Crystal  Space group  Case  Method  Remark  Result
alpha-quartz GeO₂  P3₁21, #152  Fᵢ diffusion, path: the lowest for long-range travel along one line, charge +1  DFT-PBEsol  not checked against measurements  migration barrier 0.82 eV
TiC  Fm-3m, #225  vacancy-mediated Ge diffusion, C-site substitutional–vacancy pair, vacancy also on the C site  RPBE on r²SCAN geometries  not checked against measurements; activation energies built on it missed their lab check  migration barrier (in all three dimensions) 2.33 eV; top of the highest hop in which the guest moves (above the lowest guest-vacancy pair) 1.93 eV
RuSi  Pm-3m, #221  vacancy-mediated Cu diffusion, Si-site substitutional–vacancy pair, vacancy also on the Si site  PBEsol on r²SCAN geometries  not checked against measurements; activation energies built on it missed their lab check  migration barrier (in all three dimensions) 2.25 eV; top of the highest hop in which the guest moves (above the lowest guest-vacancy pair) 2.25 eV
Ru2Al3  I4/mmm  Ag migration by the vacancy mechanism, on Ru's site, paired with a vacancy of Ru  optB86b-vdW on r²SCAN geometries  not checked against measurements; an upper bound; activation energies built on it missed their lab check  migration barrier (within the (001) plane) 3.22 eV; upper bound on the migration barrier (in all three dimensions) 6.36 eV; top of the highest hop in which the guest moves (above the lowest guest-vacancy pair) 2.08 eV